Simulation summary

formula; case; method; remark; result
reaction Nb(CH₃)₃Cl₂* + Si* → Nb(CH₃)₃Cl* + SiCl* on Si-terminated NbSi₂(10-12) precovered with 13.7 Si per nm²; 1.53 nm² cell; rev-vdW-DF2; "this method missed its lab check on clean surfaces' barriers; an adsorbed state may be short-lived; a ligand has nearly left the adsorbed molecule; the surface itself rearranges; the layer has a lower arrangement that the search missed"; Ea relative to separately adsorbed reactants 0.79 eV
interstitial H near the Si₃N₄/Si(111) interface; 0.9 Å into the amorphous Si3N4 from interface 1, bonded to 1 N at charge +1, bonded to 1 N at charge -1; hybrid DFT (HSE06); "one site in one model; one charge is only metastable; the H stays a proton, with its electrons on the stack's own atoms; this method missed its lab check"; "(+1/0) charge transition level above the Si VBM 1.89 eV; distance of the (+1/0) trap level below EC of Si -0.76 eV; thermodynamic transition level ε(+1/0) relative to the valence band maximum of amorphous Si₃N₄ 3.38 eV; (+1/0) charge transition level below the CBM of amorphous Si₃N₄ 1.06 eV; (+1/-1) charge transition level above the Si VBM 1.45 eV; distance of the (+1/-1) trap level below EC of Si -0.33 eV"